OH_ads → H_ads + O_ads on O-precovered Ir(211), with 9.1 × 10^14 O atoms/cm² already on the surface, in-plane cell area 1.09 nm²
functional: rev-vdW-DF2
remark: the layer has a lower arrangement that the search missed; the layer rearranges into a higher form than its reference, and a lower one may exist; the search may have missed a lower arrangement of the layer
O–H distance in the transition state, breaking bond: 1.48 Å
TS imaginary mode frequency with a frozen slab (absolute value): 1081 cm⁻¹
transition-state net Bader charge of the adsorbate: -0.53 e
ZPE correction to the forward barrier: -0.20 eV

reaction Hdmap* → dmap* + H* on Al-terminated Ni2Al3(10-11), Hdmap: 1-dimethylamino-2-propanol, dmap: 1-dimethylamino-2-propoxide
functional: rev-vdW-DF2
O–H distance in the transition state, breaking bond: 1.24 Å
TS imaginary mode frequency with a frozen slab (absolute value): 1380 cm⁻¹
transition-state net Bader charge of the adsorbate: -0.81 e
ZPE correction to the forward barrier: -0.17 eV